compound & method & remark & result \\
\hline
VSi2 on Si(110), with segregated Te & r2SCAN with HSE06 band edges & this method failed its lab check & Schottky barrier height for electrons 0.28 eV; Schottky barrier height for holes 0.84 eV \\
Cu3Au-type VIr$_3$ (110) on a rhombohedral germanium telluride (11$\bar{2}$0) substrate & r2SCAN+rVV10 with HSE06 band edges & this method failed a lab check: a barrier's change between two metals on one substrate & Schottky barrier height for electrons 0.79 eV \\
pentatitanium trisilicide/AlGaSb$_2$ (001) interface & r2SCAN with HSE06 band edges & this method failed a lab check: a barrier's change between two contacts on one III–V crystal; this method failed a lab check: a barrier's change between two nitrides or other such compounds on Si or Ge & Schottky barrier height for electrons 0.57 eV; Schottky barrier height for holes 0.28 eV \\
hafnium/aluminum phosphide (110) interface & r2SCAN with HSE06 band edges & this method failed a lab check: a barrier's change between two contacts on one III–V crystal; this method failed a lab check: a barrier's change between two nitrides or other such compounds on Si or Ge & Schottky barrier height for electrons 0.41 eV; Schottky barrier height for holes 1.85 eV \\
cubic yttrium antimonide (100) on an orthorhombic zinc orthostannate (001) [spinel (100)] substrate & r2SCAN+rVV10 with HSE06 band edges & this method failed a lab check: a barrier's change between two metals on one substrate & Schottky barrier height for electrons 0.10 eV; Schottky barrier height for holes 2.71 eV \\
SrVO$_3$/aluminum nitride (000$\bar{1}$) interface & r2SCAN with HSE06 band edges & this method failed its lab check & Schottky barrier height for electrons 4.87 eV; Schottky barrier height for holes 0.74 eV \\
orthorhombic Pd$_3$S (001) on an ε-GaSe (0001) substrate & r2SCAN+rVV10 with HSE06 band edges & this method failed a lab check: a barrier's change between two metals on one substrate & Schottky barrier height for electrons 0.76 eV; Schottky barrier height for holes 1.02 eV \\
orthorhombic iron monoboride (110) on a cubic manganese(II) oxide (100) substrate & r2SCAN+rVV10 with HSE06 band edges & this method failed a lab check: a barrier's change between two metals on one substrate & Schottky barrier height for electrons 1.27 eV; Schottky barrier height for holes 1.74 eV \\